Calculated properties

With vdW-DF3-opt1, we obtain for ZrHfSe2Te2 (P2/m) a formation energy of -1.11 eV per atom.
With MACE-MPA-0+D3(BJ) (machine-learned potential), we obtain for Hg4SSe2Te (P-4m2) a formation energy of -0.16 eV per atom.
Calculations on Ni1 Pt5 (Cmmm) with BEEF-vdW yield a formation energy of -0.04 eV per atom.
Calculations on Pt1 Ru1 (Pmma) with PET-OMat-S (machine-learned potential) yield a formation energy of 0.10 eV per atom.
Calculations on Al1 Cu1 Ir1 Ni1 (P4mm) with vdW-DF-cx (remark: doubtful: it includes the strain energy of another functional's geometry) yield a formation energy of -0.20 eV per atom.
With PET-MAD-S 1.6 (machine-learned potential), we obtain for Nb3GaN (Cmcm) a formation energy of -0.80 eV per atom.
Calculations on Al2 Cu3 Pt3 (Pmmm) with r2SCAN+rVV10 (remark: doubtful: it includes the strain energy of another functional's geometry) yield a formation energy of -0.61 eV per atom.
Calculations on Bi2 La1 Si1 (P4/mmm) with r2SCAN+rVV10 yield a formation energy of -0.34 eV per atom.